DFT results

* bare a-InGaZnO₄ surface, C atom (in C5HF6O2; bonded to O and 2 C; one of 2 alike) of reacted hexafluoroacetylacetone (enol) (split into C5HF6O2 (on In and Zn) and H (on O)), surface concentration Γ = 0.86 nm⁻²: r2SCAN ΔSCF on r2SCAN+rVV10 geometries (remark: its lab check passed, but had no case like this; one small patch, and a learned potential made the glass; other products may be lower; less sure, as electrons probably drifted into a level that the hole pulls down) C 1s binding energy (referenced to the vacuum level of the adsorbate-free surface, calibrated to one measured line) 293.40 eV
* (benzene)(1,3-cyclohexadiene)ruthenium adsorbed on dried amorphous SiO2, with strained, exposed Si and 1.4 free OH per nm², molecular adsorption, coverage 0.69 nm⁻²: r2SCAN+rVV10 (remark: this method missed its lab check; one small patch, and a learned potential made the glass; the surface is metastable, as it has a lower form) electronic adsorption energy ΔE_ads, exothermic negative -1.09 eV